{"formula": "O-site N near the a-HfO2/a-InGaZn4O7 interface", "case": "layer: amorphous InGaZn4O7, distance from interface 2: 2.9 Å, bonded atoms: 1 Ga + 3 Zn", "xc": "HISS", "remark": "one site in one model; includes a wider rearrangement of the stack; not converged with the cell's size; its depth differs with its charge; the same calculation in HSE06 missed its lab check", "+5/+4 trap level above the valence band edge of amorphous InGaZn4O7 [eV]": 1.33}
{"formula": "C_O with added H near the a-Al2O3/a-InGaZn4O7 interface", "case": "1.9 Å into the a-InGaZn4O7 from interface 1", "xc": "HISS", "remark": "one site in one model; one charge is only metastable; the glass itself may hold the carrier; the passivant doesn't stay bonded at the defect; includes a wider rearrangement of the stack; an unsure charge correction; the same calculation in HSE06 missed its lab check", "+7/+5 trap level above the valence band edge of amorphous InGaZn4O7 [eV]": 3.80, "+5/+4 trap level above the valence band edge of amorphous InGaZn4O7 [eV]": 4.17}